First-principles data

- Na2MgSiO4 in Pc: the study of doping limits (r²SCAN, against HSE06's band edges) n-type doping limit below the conduction-band bottom 0.02 eV, p-type doping limit above the valence-band top 1.42 eV
- AgCd2GaS4 in P2, No. 3, (010) facet: r2SCAN surface energy 0.4 J/m²
- Fe8Mn in I4/mmm, No. 139, (211) facet: r2SCAN work function 4.3 eV
- B3 beryllium telluride: the study of doping limits (r²SCAN, against HSE06's band edges) n-type doping limit below the conduction-band bottom 0.624 eV, p-type doping limit above the valence-band top -0.97 eV
- Ce2SbTe in P4/mmm: r²SCAN+rVV10 formation energy -1.6 eV per atom
- Ca2Pt2Ga in C2/c, neutral Ca vacancy: r2SCAN change of the net moment by a vacancy 0.00 μB
- cubic magnesium phosphide: r²SCAN+rVV10 magnetic moment 0.0 μB per atom
- MnNbSe5 in P2_1/m, No. 11: r2SCAN (remark: the magnetic order is undecided) magnetic moment 0.0 μB per atom
- O4RuTi in Cmmm, No. 65: r2SCAN largest atomic moment 1.05 μB, magnetisation 0.00 T, size of the spin polarisation at Fermi level 0.00 %, lead of parallel spins over the best other order -84 meV per magnetic atom
- zeta′-Ag2Ga: r²SCAN+rVV10 magnetic moment 0.0 μB per atom
- WCr2 in I4/mmm, (110) surface, no spin: r2SCAN surface energy 3.4 J/m²
- CeCs2O3 in Cmc2_1, No. 36: HSE06+D3 formation energy -2.4 eV per atom
- DyPd5Ge in P4/mmm: r2SCAN formation energy -0.8 eV per atom
- STeZr in P-3m1, No. 164, neutral S-site vacancy: r²SCAN+rVV10 change of the net moment by a vacancy 2.1 μB
- BeIn16O40Sr15 in P1, No. 1: r²SCANh magnetic moment 0.0 μB per atom
- As3CsO8 in C2/c, No. 15: HSE06 magnetic moment 0.0 μB per atom